Q: What does HSE06 at r²SCAN's lattice give for a pair made of an interstitial F atom and an interstitial F atom in diamond cubic elemental silicon (C2h, q = 0) (remark: further local modes may be missing)?
A: The d(F–Si) (2nd shortest bond at the defect, 64-site cell, 1 k-point) is 1.749 Å and the shortest F–Si bond length at the defect (64-site supercell, single k-point) is 1.749 Å.